First-principles data

Cu in place of one N atom 2.4 Å below the N-terminated ε-TaN(10-11) surface by rev-vdW-DF2 => height of the copper atom over the uppermost atoms of the pristine surface -2.05 Å, off-center displacement of Cu 0.38 Å, shortest Cu–Ta distance 2.29 Å, shortest Cu–N distance 2.30 Å, AIM atomic charge q_Cu -0.77 e, maximum host-atom displacement 0.51 Å